ωB97M-V/SMD//B3LYP-D4 gives the aqueous cleavage of the Si-Ge bond of Si(SiH3)2(OH)-GeH3 (a cluster model of SiGe) by OH⁻ (3 further explicit waters, etchant at 1 mol/L, associative path) (remark: this method missed its lab check; no saddle was found, so a constrained structure stands in for it) a TS2 electronic energy (Si-Ge bond breaks, vs. free reactants) of -74.0 kJ mol⁻¹.

ωB97M-V/SMD//B3LYP-D4 gives the aqueous wet-etch step in which two HF together break the Zr-O bond of the ZrO$_{2}$ model Zr(OH)$_{3}$-OZr(OH)$_{3}$ (3 further explicit waters, etchant at 1 mol/L, its parts already together, a path on which the metal first binds the new group) (remark: this method missed its lab check; the vibrations don't confirm a saddle; includes the metal's uptake of water; the metal may hold too few waters; forms with a further bridge, which can be much lower, were left out) an electronic energy of TS2 (H transfer) relative to the separated reactants of -191.7 kJ mol⁻¹.

ωB97M-V/SMD//B3LYP-D4 gives the oxidation of the SiGe model compound SiH(GeH$_{3}$)(OH)–H at the Si–H bond with HO$_{2}$⁻ in aqueous solution (3 further explicit waters, etchant at 1 mol/L, multistep oxidation) (remark: this method missed its lab check; probably too high, as this functional overestimates saddles with a long O-O bond) a ΔE$_{TS2}$ vs. isolated reactants, H-O formation + Si-H scission + O-O scission + H transfer of -5.5 kJ mol⁻¹.

ωB97M-V/SMD//B3LYP-D4 predicts that the Si(SiH$_{3}$)F$_{2}$-H cluster (silicon model) with its Si-H bond oxidized by H$_{2}$O$_{2}$ and NH$_{3}$ in aqueous solution (3 further explicit waters, etchant at 1 mol/L, its parts already together, multistep oxidation) (remark: this method missed its lab check; probably too high, as this functional overestimates saddles with a long O-O bond) has a ΔE$_{TS2}$ vs. isolated reactants, H-O formation + Si-H scission + O-O scission + H transfer of 0.9 kJ mol⁻¹.